Simulation summary

When Cs3RbAu2HCl [Pm] is calculated with DFT-HSE06, the Cs–neighbour distance averaged over the 6 closest atoms is 3.547 Å and the Rb–neighbour distance averaged over the 6 closest atoms is 3.472 Å.
We ran DFT-r2SCAN on Cs2KAc3Te6 [C2/m] and found that its Cs–neighbour distance averaged over the 6 closest atoms is 3.823 Å and its K–neighbour distance averaged over the 6 closest atoms is 3.777 Å.
When monoclinic Cs1 I5 In2 K2 [C2/m, no. 12] is calculated with DFT-PBEsol, the Cs–neighbour distance averaged over the 6 closest atoms is 3.720 Å and the K–neighbour distance averaged over the 6 closest atoms is 3.509 Å.
When orthorhombic Au2 Cs1 O4 Rb1 [Amm2, no. 38] is calculated with DFT-r2SCAN, the Cs–neighbour distance averaged over the 6 closest atoms is 3.037 Å.